[DD-r²SCAN] zincblende GaAs (space group F-43m), Ga-vacancy-assisted migration of Ga-site Fe, path: the lowest for long-range travel, charge -3 (remark: the same calculation in r2SCAN missed its lab check): migration volume ΔVm = ∂Em/∂P = -0.7 Å³, dE_m/dε for in-plane biaxial strain, (001) plane (ε > 0 in tension, min. over orientations) = -30 meV/%, maximum ∂Em/∂ε_biax over orientations, (001) plane, tensile strain positive = 68 meV/%, minimum strain derivative of the migration barrier over orientations, uniaxial stress along [110] (tensile strain positive) = -37 meV/%, (∂Em/∂ε)_max over orientations, uniaxial stress along [110], tension positive = 47 meV/%
[B3LYP-D4/C-PCM] third transition state in the aqueous cleavage of the Si-O bond of Si(NH2)2(OH)-OSiH3 (a cluster model of silicon oxynitride) by HF with HCl, 3 further explicit waters, etchant at 1 mol/L, its parts already together, associative path; at this point: 3 H transfers: Si(central)–O(leaving) bond length = 1.656 Å, magnitude of the imaginary wavenumber = 582 cm⁻¹
[HSE06] interstitial hydrogen in amorphous indium–gallium–tin–zinc oxide, In:Ga:Sn:Zn = 2:1:1:2, mean over samples, Fermi level at the conduction band minimum, against ½H₂ (remark: a learned potential made the glass; the activation energy is too high, to judge by measurements on In-Ga-Zn oxides): E_form,min + E_mig (long-range), charge +1 = 0.15 eV
[LAK on r²SCAN geometries] non-crystalline In–Ga–Zn oxide with [In]:[Ga]:[Zn] = 3:1:1, O atom (bonded to 2 In and 2 Zn; 3.87 Å from the defect) at interstitial H (charge +1; as a hydroxyl; nearest metals In at 2.5 Å, Ga at 2.6 Å, In at 2.7 Å, In at 2.7 Å and In at 2.7 Å) (remark: such values missed their lab check; a learned potential made the glass): ¹⁷O QCC (C_Q) = 2.28 MHz